When ScZr3C4 (Pm-3m) is calculated with DFT (r2SCAN), the shear modulus is 146 GPa and the Young's modulus is 358 GPa.